Computed values

With ωB97M-V/SMD//B3LYP-D4, we obtain for the aqueous Ga–P oxidation reaction between Cl$_2$ and the Ga(OH)$_2$(H$_2$O)–PH$_2$ molecular cluster model of GaP (3 more waters included explicitly, 1 mol dm⁻³ etchant, oxidation proceeds stepwise) (remark: this method missed its lab check; rough, as its top isn't a saddle; the metal has fewer neighbors than in many solids, so may react far more easily than its film; the metal may hold too few waters; ωB97M-V's barriers on metals are below measured ones) a Gibbs energy barrier at 25 °C (largest rise from the reactants or any minimum reached first) of 0.5 kJ/mol and a log10 of the Eyring rate per bond in s⁻¹ (25 °C, 1 mol/L of etchant) of 12.7.

Calculations on interstitial hydrogen in amorphous indium titanium oxide (In:Ti = 5:1) (155-atom model no. 4, E$_F$ = E$_{CBM}$, chemical potential from ½H$_2$) with HSE (remark: a learned potential made the glass; not checked against measurements; includes a lasting rearrangement of the glass) yield a formation energy at the most stable site (charge -1, as a hydroxyl beside two trapped electrons) of 0.22 eV.

Calculations on an In atom (bonded to 5 O and 1 H; to 6 O without the defect; 1.95 Å from the defect) at an O vacancy holding one H (charge +1; as H on metal; the missing O was bonded to 3 In; nearest metals In at 2.1 Å, In at 2.2 Å, In at 2.3 Å, In at 3.1 Å and In at 3.2 Å) in amorphous In2O3 with r²SCAN (remark: not checked against measurements; a learned potential made the glass; without the cell's charged background, about 0.2 eV higher per unit of positive charge; with the core hole its sign may differ) yield an initial-state In 1s binding-energy shift (relative to its element's mean in the defect-free film) of 0.14 eV and an initial-state In 1s binding-energy shift (relative to the same atom without the defect) of 0.34 eV.

With LDA, we obtain for Gd-doped polar orthorhombic Hf$_{0.75}$Zr$_{0.25}$O$_2$ (Pca2₁) with Gd on 6.25% of cation sites and charge-compensating vacancies on 1.56% of O sites (fully relaxed, one Hf$_{23}$Zr$_7$Gd$_2$O$_{63}$ special quasirandom structure (SQS), single-domain, x_1 along the long axis and x_3 along P, with P referenced to fluorite) (remark: not checked against measurements) an elastic constant C44 of 88 GPa, an elastic constant C55 of 87 GPa and an elastic constant C66 of 123 GPa.

With r2SCAN with half a core hole, we obtain for an O atom (neighbours Ga at 1.82 Å (which has 4 O), Zn at 1.95 Å (4 O), In at 2.09 Å (3 O); 2.6 Å from the defect) at an O vacancy (charge 0; the missing O was bonded to 1 In and 3 Zn; nearest metals In at 1.4 Å, Zn at 1.7 Å, Zn at 2.1 Å, Zn at 2.4 Å and Ga at 3.7 Å) in InGaZnO$_4$ (amorphous, quench rate = 270 K/ps) (remark: such values missed their lab check; a learned potential made the glass) a shift of the onset of the O K-edge absorption (relative to the same atom without the defect) of -0.08 eV and a shift of the centroid of the O K-edge absorption (relative to the same atom without the defect) of -0.06 eV.

Calculations on W randomly substituted for Ir in IrAl (space group #221) (12% of Ir sites, equivalent to 6.1 per 100 total lattice sites) with GGA-PBEsol yield a typical distance from W to the nearest W of 3.16 Å, a typical distance from W to the nearest Ir of 3.01 Å, a typical distance from W to the nearest Al of 2.59 Å, a typical distance from Ir to the nearest Ir of 2.97 Å, a typical distance from Ir to the nearest Al of 2.57 Å and a typical distance from Al to the nearest Al of 2.97 Å.

With r²SCAN, we obtain for ZnSe (F-43m) with Cl on 6.25% of the Se sites (1.4×10²¹ cm⁻³) (periodic array of neutral dopants, at the undoped r2SCAN lattice, no spin-orbit coupling) (remark: not checked against measurements) a number of free electrons per dopant of 1.

With r²SCAN, we obtain for O interstitial migration in NbSi$_2$ (space group #180) (remark: not checked against measurements; reaching this path from the most stable site may cost more) a migration barrier for diffusion in three dimensions (without zero-point energy) of 0.87 eV and a migration barrier for diffusion in three dimensions (with zero-point energy) of 0.85 eV.

Calculations on the etch step (*N)3SiF + HCl(g) → (*N)2SiClF + *NH (HCl breaking the Si-N back bond) on β-Si$_3$N$_4$(10-10) with surface group densities of 4.5 nm⁻² for NH$_2$ and 4.5 nm⁻² for NH (cell area 1.32 nm²) with HSE06-D3(BJ)//r2SCAN+rVV10 (remark: not checked against measurements; a proton is already shared or passed in the adsorbed state) yield an adsorption energy before reaction (negative if bound) of -1.38 eV.

With HSE06 on r2SCAN+rVV10 geometries, we obtain for a vacuum-separated Hf$_{0.5}$Zr$_{0.5}$O$_2$ (011) slab containing 8 cation planes and constructed from the non-centrosymmetric orthorhombic structure (space group Pca2_1) (polarization along c, alternating Hf and Zr planes, 3 O replaced by NH per 37 Å² cell on each surface) (remark: not checked against measurements; it may have no barrier to the lower form; sensitive to the arrangement of H; only metastable; the k-mesh can miss a band edge) an electron affinity (from the bulk band edge, polarization's positive face) of -0.10 eV and an electron affinity (from the bulk band edge, polarization's negative face) of 0.59 eV.

Calculations on the band of the symmetric stretch of H bonded to Mo and Si (mixed with the antisymmetric stretch of H bonded to Mo and Si; one mode per cell) at the reacting site before the step SiH2* → SiH* + H* (earlier: SiH4 dissociates at its bond to H, then the fragment gives H to the face) on pristine Mo(110) (1.1 nm² surface cell) with rev-vdW-DF2 (remark: not checked against measurements) yield an infrared intensity (per cell, field normal to the surface) of 9.0 km/mol.

Calculations on the etch step (*O)2SiF2 + HF(g) + H2O(g) → (*O)SiF3 + *OH + H2O(g) (HF breaking the Si-O back bond, with H2O as the proton's relay) on α-quartz SiO$_2$(0001) at a coverage of 9.7 F nm⁻² (cell area 1.44 nm²) with r2SCAN+rVV10 (remark: a state may be no true minimum; one edge is a state of the slab's back) yield a highest occupied level of the slab (after the step, with any gaseous product gone, relative to vacuum) of -9.24 eV and a lowest unoccupied level of the slab (after the step, with any gaseous product gone, relative to vacuum) of -2.69 eV.

Calculations on the Zr vacancy (V$_{\mathrm{Zr}}$) in zircon-type ZrSiO$_4$ (spin-polarized, total moment 0 μB at charge state -2 and 1 μB at charge state -3) with DD-r2SCAN (remark: one charge is never the lowest (negative U)) yield a transition level above valence band (-2/-3) of 2.63 eV and a transition level below conduction band (-2/-3) of 5.05 eV.

Calculations on Al on Hf's site next to Si on Hf's site in HfO2 (space group Pca21) (charge 0, spin 1/2, about C1 symmetry, nucleus: O with 1 Al at 1.89 Å and 2 Hf at 2.07 to 2.20 Å, 2.38 Å from the atom with the most spin) with HSE (remark: a lower, rearranged state exists; the electron may be partly the host's own) yield an isotropic ¹⁷O hyperfine coupling a of -32.8 MHz, an axial ¹⁷O hyperfine coupling b (A∥ = a + 2b) of -27.4 MHz, a quadrupole coupling eQVzz/h of ¹⁷O of -1.22 MHz, a field-gradient asymmetry η of 0.19, a net spin on the atom (in its Voronoi cell) of 0.161 electrons and a net s spin on the atom (in its PAW sphere) of 0.005 electrons.

With r2SCAN-D4/SMD//B3LYP-D4 with no outer waters, we obtain for the aqueous equilibrium [WO2(C2H3O2)(OH)(H2O)2] + C2H4O2 ⇌ [WO2(C2H4O2)2(OH)2] + H2O (ligand, in any protonation state: acetate) (remark: not checked against measurements, and ωB97M-V/SMD's mean absolute error on binding constants is 9.3 log units) a log10 of the equilibrium constant at 25 °C of -1.0.

Calculations on the reaction SiH2I2* → SiHI2* + H* on Si-terminated CoSi2(111) precovered with 2.7 Me-amd per nm² (1.49 nm² cell, Me-amd: N,N'-dimethylacetamidinate) with harmonic transition-state theory on RPBE//rev-vdW-DF2 (remark: the layer rearranges into a lower form than its reference; the layer rearranges into a higher form than its reference, and a lower one may exist; the layer has a lower arrangement that the search missed; the barrier may be too low, as DFT didn't follow the whole path) yield a log10 of the backward rate constant in s⁻¹ (300 °C, per site at unit coverages) of 3.9.